{"compound": "C", "space_group": "Fd-3m, cubic", "system": "Pd at a substitutional site (PdC), charge -1, spin 3/2, about Td symmetry, nucleus: C with 3 C at 1.49 Å and 1 Pd at 1.87 Å, 1.87 Å from the atom with the most spin, mean of 4 alike", "method": "DD-PBE0 on HSE06 geometries", "isotropic ¹³C hyperfine coupling a [MHz]": 11.4, "axial ¹³C hyperfine coupling b (A∥ = a + 2b) [MHz]": 12.9, "net spin on the atom (in its Voronoi cell) [electrons]": 0.324}
{"compound": "4H-SiC", "system": "H-Ti pair (H_i–Ti_Si), 4H polytype, charge 0, spin 1/2, on the quasi-cubic site of Si, about Cs symmetry, nucleus: C with 3 Si at 1.84 Å and 1 Ti at 2.09 Å, 2.09 Å from the atom with the most spin", "method": "PBEsol on HSE06 geometries", "remark": "this charge is never the stable one", "isotropic ¹³C hyperfine coupling a [MHz]": -7.61, "axial ¹³C hyperfine coupling b (A∥ = a + 2b) [MHz]": 2.83, "net spin on the atom (in its Voronoi cell) [electrons]": 0.029}